Computed values

Task: estimate the r2SCAN+rVV10 result for the reaction AsCl3(g) → AsCl2* + Cl* (dissociative adsorption) at the two atoms of one dimer (bare Si and bare Si) on Si(001)-(2×1) with all other surface sites capped by Cl (A = 2.36 nm² per surface cell).
Answer: interatomic distance of the newly created As-Si bond in the reaction product 2.47 Å and interatomic distance of the newly created Cl-Si bond in the reaction product 2.06 Å